{"formula": "TiK2O3", "sg": "Cmcm, #63", "case": "Ti 2p photoelectron line, reference: titanium, in space group 194", "xc": "DFT (r2SCAN)", "E_B referred to the valence-band maximum (VBM) [eV]": 454.67, "chemical shift of the core level [eV]": 0.87, "initial-state CLS [eV]": -1.59, "final-state relaxation component of ΔBE [eV]": 2.46}
{"formula": "Cu2CaO3", "sg": "Pmmn, #59", "case": "Cu 2p3/2 photoelectron line", "xc": "hybrid DFT (HSE06)", "E_B referred to the valence-band maximum (VBM) [eV]": 929.54}
{"formula": "tungstenite (WS2)", "sg": "P63/mmc, #194", "case": "W 4f7/2 photoelectron line", "xc": "hybrid DFT (HSE06)", "E_B referred to the valence-band maximum (VBM) [eV]": 32.31}
{"formula": "cubic ZrBaO3", "sg": "Pm-3m, #221", "case": "O 1s photoelectron line, reference: IrO2, in space group 136", "xc": "DFT (r2SCAN)", "E_B referred to the valence-band maximum (VBM) [eV]": 527.58, "chemical shift of the core level [eV]": -2.42, "initial-state CLS [eV]": -3.86, "final-state relaxation component of ΔBE [eV]": 1.44}